We ran r2SCAN+SOC on the (010) surface plane of Au₆Ag₅Sn (No. 12) (13.1 Å thick film) and found that its WF is 4.5 eV.
When Ti replacing Ga (site 2 of 2) in CaGa₄O₇ (No. 15) (1 out of 8) is calculated with PBEsol, the theoretical largest energy gap near the Fermi level is 2.706 eV and the theoretical energy separation between the highest filled and lowest empty states is 0.000 eV.